Simulation summary

TiTe2 (titanium(IV) telluride) in P63mc, #186, S at the Te position (site 1 of 2), 1 in 16 / r²SCAN+D3(BJ) / DOS within ~0.4 eV of E_F: 0.424 states/eV per atom
Ti5VC3N3 in Pm, #6, P at the N position (next to 5 Ti and 1 V), 1 in 6 / HSE06 / ΔE_sub: 3.4 eV
Ti2BN(0 0 1) surface in Cmcm, #63, 7.5 Å film / HSE06 / calculated bandgap: 0.0 eV
MgZrPdZn(1 1 0) surface in F-43m, #216, 18.3 Å film / HSE06 (remark: doubtful: it includes the strain energy of another functional's geometry) / surface energy per unit area: 1.5 J/m²